When La3S4 (space group I-43d) is calculated with DFT (PBEsol), the density is 5.67 g/cm³ and the states at Fermi level is 0.89 per eV per atom. In experiments on it, the density is 5.34 g/cm³ (pycnometry).

When RuTbGe (space group Pnma, No. 62) is calculated with DFT (PBE), the bulk modulus is 122 GPa.

We ran r2SCAN meta-GGA on KLi2P2 (space group I4/mmm) and found that its formation energy is -0.60 eV/atom.

When AlN₂Cl₃ (space group P6₃mc, No. 186) is calculated with r2SCAN+D4 (remark: without LO-TO splitting), the highest zone-center phonon is 2425 cm-1.

We ran r2SCAN+rVV10 on Ta₃CsS₆ (space group P-62m, No. 189) and found that its volume is 25.4 Å³/atom.

When AlLiSi (space group F-43m, No. 216) is calculated with DFT (PBE), the bulk modulus is 63 GPa.

When RbSrBi (space group Pnma) is calculated with DD-r2SCANH with spin-orbit coupling, the theoretical band gap is 1.48 eV.

When Fe₂PO₄Cl (space group I4₁/a, No. 88) is calculated with r2SCAN+U, the largest atomic moment is 3.47 μB, the magnetisation is 0.00 T and the lead of parallel spins over the best other order is -21 meV per magnetic atom.

When MnCrTe2I (space group Pnma) is calculated with r2SCAN meta-GGA, the magnetic moment is 1.60 μB/atom.

We ran r2SCAN meta-GGA on AlCa₄AsS₄ (space group P3m1, No. 156) and found that its volume is 23.2 Å³/atom.

We ran LDA against the same mixture on ReO₃Br (space group Cm, No. 8) (compare: mixture) and found that its energy in LDA above the mixture of its competing phases is 215 meV per atom.

When Fe₂YGeSi (space group I4mm, No. 107) is calculated with r2SCAN meta-GGA, the magnetic moment is 1.03 μB/atom.

When IrRh₂Ni (space group I-4m2, No. 119) is calculated with DFT (PBEsol), the volume is 12.9 Å³/atom.

When Y₃NF₆ (space group Fd-3m, No. 227) is calculated with r2SCAN meta-GGA, the magnetic moment is 0.00 μB/atom.

When ZnNi₉Ta₂ (space group I4/mmm, No. 139) is calculated with r2SCAN meta-GGA, the density is 11.36 g/cm³, the energy above competing phases is -3 meV/atom, the cohesive energy is 5.23 eV/atom and the states at Fermi level is 0.49 per eV per atom.

We ran r2SCANh on ZrHfO₄ (space group P-4m2, No. 115) and found that its theoretical least direct gap is 5.85 eV, its density is 8.31 g/cm³ and its energy above competing phases is 37 meV/atom.

When AgCsCl₂ (space group I4/mcm, No. 140) is calculated with DD-r2SCANH with spin-orbit coupling, the excess of the least direct gap over the band gap by DD-r2SCANH is 0.25 eV.

We ran r2SCAN+rVV10 on rhombohedral double perovskite TaBiBa₂O₆ and found that its volume is 15.6 Å³/atom.

When Ca3Pr6Cu2Bi9 (space group P-3) is calculated with DFT (PBE) (remark: 4f moments left out), the magnetic moment is 0.00 μB/atom.

When Sn₂HfO₆ (space group P4₂/mnm, No. 136) is calculated with HSE06 hybrid DFT, the theoretical band gap is 4.15 eV.

When Sn₃CdNi₃Nb₂ (space group C222, No. 21) is calculated with r2SCAN meta-GGA, the density is 8.41 g/cm³, the energy above competing phases is 3 meV/atom and the cohesive energy is 4.44 eV/atom.

When cubic CoO (space group Fm-3m, No. 225) (double counting: following, kelvin: 600) is calculated with PBEsol+DMFT at 600 K, the magnetic ions' share of the states at the poorer edge of the gap by DMFT, taken as 0 if there is no gap or a wide band sets it is 0.0 %.

We ran DFT (PBEsol) on KAgCO₃F (space group Pmc2₁, No. 26) and found that its formation energy is -1.45 eV/atom.

We ran r2SCANh on SnSr₃TeS₇ (space group R3c, No. 161) and found that its magnetic moment is 0.00 μB/atom.